First-principles data

- D022 NbAl3 in No. 139, zinc at the niobium position (ZnNb), site fraction 1/9: r2SCAN substitution energy E_sub 3.2 eV
- Na2InRhO4 in No. 10: HSE06 computed widest band gap in the vicinity of the Fermi level 3.057 eV, computed E_LUMO − E_HOMO 3.057 eV
- D022 VAl3 in No. 139, manganese at the aluminum position (Mn_Al) (site 1 of 2), 3.7% Mn-doped: r2SCAN lattice parameter along the a axis 3.753 Å, unit-cell parameter c 8.223 Å, mean dopant–neighbour distance over the 12 closest atoms 2.732 Å, per-atom volume change ΔV/V0 0.229 %
- K4RuN6O12 in No. 148, neutral interstitial ruthenium (Ru_i), 46-atom supercell: r2SCAN maximum host-atom displacement 1.929 Å
- ScAuGa in No. 62: LDA electronic density of states near the Fermi level (within about 0.4 eV) 0.569 states/eV per atom
- InGa3As3Sb in No. 156, aluminum at the gallium position (AlGa) (next to 1 As and 3 Sb), site fraction 1/12: PET-OMat-S+D3(BJ) (machine-learned potential) substitution energy E_sub 0.0 eV
- RbAgO2 in No. 15: HSE06 computed bandgap energy 3.0 eV
- 3R-LiTiS2 in R-3m, Br substituting for S, 5.56% Br: r2SCAN lattice parameter along the a axis 3.480 Å, unit-cell parameter c 18.47 Å, mean dopant–neighbour distance over the 6 closest atoms 2.757 Å, per-atom volume change ΔV/V0 1.345 %
- Na2Li2HfO4 in No. 12, (001) facet, film 6.1 angstroms in thickness: BEEF-vdW electron affinity 1.9 eV
- Ge2Si7C3 in No. 8: PBEsol formation energy 0.2 eV atom⁻¹
- Sn2TiO4 in No. 135, palladium at the tin position (PdSn), site fraction 1/8: r2SCAN+rVV10 net μ_spin per cell 0.000 Bohr magnetons, maximum local spin moment 0.000 Bohr magnetons
- B11 TiAg in P4/nmm, V substituting for Ti, 1 in 16: PET-MAD-S 1.6 (machine-learned potential) substitution energy E_sub 0.5 eV
- CaTiSb2 in No. 160, silver at the calcium position (AgCa), site fraction 1/7: PBEsol substitution energy E_sub 2.3 eV
- YRuIrSi2 in I-4m2: MACE-MPA-0 (machine-learned potential) elastic tensor component C44 63.45 GPa, νH 0.285
- Cu2SiSeTe2 in No. 36, (010) facet, film 10.5 angstroms in thickness: WC (remark: doubtful: the gap is so narrow that the bands may be crossed or inverted) computed bandgap energy 0.1 eV
- MgLaCuZn in No. 216, (110) facet, film 9.7 angstroms in thickness: HISS (remark: doubtful: it includes the strain energy of another functional's geometry) γ_surf 1.0 J m-2
- Rh2Ni in No. 59: HSE03 computed bandgap energy 0.0 eV
- CaCuBi in No. 189, (10-10) facet, film 18.6 angstroms in thickness: PET-MAD-S 1.6 (machine-learned potential) γ_surf 0.7 J m-2
- Y2SiSe in I41/amd, (110) surface, 8.1 Å film: r2SCAN+SOC computed bandgap energy 0.0 eV
- Cd2Zn3S4Se in No. 119, (100) facet, film 5.9 angstroms in thickness: PBEsol electron affinity 3.9 eV
- Rh3Cu in R-3m, (11-20) surface, 6.7 Å film: r2SCAN+SOC (remark: doubtful: it includes the strain energy of another functional's geometry) γ_surf 2.4 J m-2
- Mg3Y3IrAgCu in No. 143, neutral magnesium vacancy (VMg), 27-atom supercell: r2SCAN average outward displacement of the defect's nearest neighbors -0.005 Å, maximum host-atom displacement 0.182 Å
- Cr2Ga2Se5S in No. 8: HSE06 computed bandgap energy 1.2 eV
- Pt2B in No. 70: LDA electronic density of states near the Fermi level (within about 0.4 eV) 0.304 states/eV per atom
- Zr6NbC7 in R-3m, neutral Zr vacancy (site 2 of 3), 42-atom cell: r2SCAN (remark: doubtful: the cell's symmetry or starting geometry may have kept it from a lower structure) average outward displacement of the defect's nearest neighbors 0.131 Å, maximum host-atom displacement 0.141 Å
- La2CuPd5Al in No. 8: r2SCAN density 8.833 g/cm³, average nearest-neighbor distance ⟨dNN⟩ 2.610 Å, lattice parameter along the a axis 9.828 Å, unit-cell parameter b 5.795 Å, unit-cell parameter c 5.946 Å, conventional-cell β 90.89 degrees
- Zn3InAlSe6 in No. 146, neutral zinc vacancy (VZn), supercell size: 33 atoms, reference: pure elements: r2SCAN+D3(BJ) defect formation energy 2.6 eV
- La2Cd2PSbO2 in No. 99, neutral lanthanum vacancy (VLa) (site 1 of 2), supercell size: 32 atoms, reference: pure elements: LDA (remark: doubtful: it includes the strain energy of another functional's geometry) defect formation energy 6.2 eV
- Na2Cu2ZrS4 in No. 12, (001) facet, film 6.5 angstroms in thickness: PBEsol electron affinity 2.6 eV
- Si5Ge3Sn2 in No. 44, neutral silicon vacancy (VSi) (site 1 of 5), 30-atom supercell: r2SCAN average outward displacement of the defect's nearest neighbors -0.275 Å, maximum host-atom displacement 0.412 Å
- LaY5Ir2O14 in C2/m: r2SCAN mean atomic volume 13 Å³/atom
- Li2CrCl4 in No. 15, cadmium at the lithium position (CdLi) (6-fold site), site fraction 1/8: PBEsol (remark: not the ground state) computed E_LUMO − E_HOMO 0.000 eV